Computed values

DFT (r2SCAN) predicts that the CaAl₁₂ (112) surface (I4/mmm) has a surface energy of 0.90 J/m².